Ca4SeTe3 (space group Cmmm), +3% uniaxial strain along [010]
functional: GGA-PBEsol
remark: without LO-TO splitting
highest zone-center phonon: 236 cm⁻¹

AcAgOSe (space group P4/nmm), +1.5% biaxial strain in the (110) plane
functional: DFT-LDA
energy relative to the unstrained cell: 3.363 meV/atom
mean in-plane stress, positive in tension: 1.864 GPa

Sn4Se3S5 (space group Cm)
functional: vdW-DF2
hole mass (harmonic mean over directions): 0.693 m_e

β-ZrSi (space group Cmcm), +2.4% uniaxial strain along [010], other dimensions held
functional: r²SCAN
remark: without LO-TO splitting
highest zone-center phonon: 387 cm⁻¹

Sr4SbAs (space group Cmcm)
functional: r²SCAN
remark: without LO-TO splitting
highest zone-center phonon: 164 cm⁻¹

Sc2InAlN4 (space group Pm), +2% uniaxial strain along [010]
functional: r²SCAN
calculated band gap: 2.12 eV

Ta2Ni3Ir (space group R-3m)
functional: GGA-PBEsol
remark: without LO-TO splitting
highest zone-center phonon: 400 cm⁻¹

Ag2SiSe3 (space group Cmc21)
functional: r²SCAN
formation energy: -0.32 eV per atom